DFT results

With RPBE//rev-vdW-DF2, we obtain for the reaction Al(CH3CH(CH2)CH3)(CH2CHCH2)* → Al(CH2CHCH2)* + CH3CH(CH2)CH3* on Al/Co-terminated CoAl(110) (remark: this method puts whole depositions too far uphill) a reaction energy for separately adsorbed reactants and products of 0.55 eV. With rev-vdW-DF2, we obtain for the reaction Ti(CH3)2Cp2* + H* → Ti(CH3)Cp2* + CH4* on Si-terminated C54-TiSi2(111) (remark: this method puts whole depositions too far uphill) a reaction energy for separately adsorbed reactants and products of -0.98 eV. Calculations on Cr3Si-type Mo3Al with rev-vdW-DF2 yield a minimum Al-Mo distance of 2.766 Å and a closest Mo–Mo separation of 2.474 Å. With hybrid DFT (HSE06), we obtain for the Cr_{i} defect in orthorhombic HfO2 (Pca21, orthorhombic) (most stable configuration on the diffusion path) (remark: not checked against measurements) a relaxation volume for q = +3, E_F at the VBM of 20.5 Å³ and a relaxation volume in charge state +3 with the Fermi level at the conduction band minimum of 24.7 Å³. With RPBE//rev-vdW-DF2, we obtain for the reaction Sc(acac)* → Sc* + acac* on Sc/Si-terminated ScSi(010) (axes c < a < b) (acac: acetylacetonate) (remark: the program warned about an electronic state; the top lies below the separated reactants or products) a reaction barrier measured from the adsorbed reactant of 2.42 eV. With ωB97M-V//ωB97X-D3(BJ), we obtain for the gas-phase dissociation GaMe2(SiH3) → GaMe(SiH3) + CH3 (remark: not checked against measurements) a D_0 of 3.14 eV. Calculations on the reaction TaCp(NH)(CO)2* → TaCp(NH)(CO)* + CO* on N-terminated ε-TaN(10-11) with harmonic transition-state theory on RPBE//rev-vdW-DF2 yield a lg(k_fwd/s⁻¹) at 200 °C of 8.8, a lg(k_fwd/s⁻¹) at 300 °C of 9.4, a lg(k_fwd/s⁻¹) at 400 °C of 9.9 and a log10 of the reverse rate constant in s⁻¹ at 300 °C, per site at unit coverages of 7.8. With PBE0-D3(BJ), we obtain for gaseous SbMe2(NiPr2) a dipole moment μ of 0.61 D, a HOMO energy level of -5.74 eV, a calculated ε_LUMO − ε_HOMO of 5.52 eV, a zero-point vibrational correction of 700.5 kJ/mol, an entropy at 298 K and standard pressure of 518 J/(mol K) and a strongest infrared absorption peak, harmonic wavenumber of 1232 1/cm. With HSE06 on r2SCAN+rVV10 geometries, we obtain for Hf0.5Zr0.5O2:Ce (Pca2₁, Ce on 6.25% of cation sites) (+1% biaxially strained (001) film, disorder represented by a single Hf15Zr15Ce2O64 SQS, concerted polarization flip, polar and spacer layers exchanging roles) (remark: not checked against measurements) a ferroelectric switching barrier of 50.6 meV per formula unit. Calculations on MoO2Cl2 adsorbed on a full inhibitor layer of ethanol (bound by EtOH → C2H5O* + ½ H2; 4.2 per nm²), less one molecule per cell, on bare Pt(111) surface (1.67 nm² surface unit cell) with r2SCAN+rVV10 (remark: not checked against measurements) yield a molecular E_ads, negative for exothermic adsorption of -1.12 eV. With r2SCAN+rVV10, we obtain for Sc substituting for Ga paired with an N vacancy at the 180° domain wall on (21-30) in wurtzite GaN (IDB* domain wall, kink-to-kink distance 2½ cells, step carried by the kinks already present, charge +1, two-site defect at (0.333, 0.667, 0) and (-0.333, 0.333, 0) of the nonpolar parent unit cell, planar defect density of 1 per 87 Å² of wall) (remark: not checked against measurements; uncorrected for its images' field, which can attract the wall) a defect binding energy at the domain wall, where positive values favor binding of 0.486 eV and a magnitude of the energy change of the defect from one domain to the other of 0.000 eV. With CCSD(T)//ωB97X-D3(BJ), we obtain for the gas-phase dissociative electron attachment e⁻ + IrF2(NH2) → IrF(NH2) + F⁻ (remark: not checked against measurements; a ground state's spin is unsure) a 0 K thermochemical threshold energy of 0.40 eV.